{"formula": "non-crystalline SiO2 with 4.1 surface OH per nm²", "case": "reaction O-H* + O-VOCl2* → (O)2VOCl* + HCl (later ligand exchange; following O-H* + VOCl3 → O-VOCl2* + HCl; the grafted V is bonded to one O of the surface), 1.45 nm² cell", "xc": "rev-vdW-DF2//r2SCAN+rVV10", "remark": "r2SCAN+rVV10 missed its lab check on barriers; one patch of a glass that a learned potential made", "barrier height with respect to the start of the path [eV]": 0.66, "ΔE‡_rev (adsorbed products) [eV]": 0.24, "effective energy barrier including the desorption step (largest climb from any state to any later state) [eV]": 0.66}
{"formula": "H-Ge(100) surface (2×1, 1 H on each dimer atom)", "case": "etch step (*Ge)2(*GeH)GeF + H2O(g) → (*Ge)2GeF(OH) + *GeH2 (H2O breaking the Ge-Ge dimer bond), 1.28 nm² cell", "xc": "HSE06-D3(BJ)//r2SCAN+rVV10 with a ωB97M-V cluster correction", "remark": "r2SCAN+rVV10 missed its lab check on barriers", "reaction barrier measured from the adsorbed initial state [eV]": 1.22}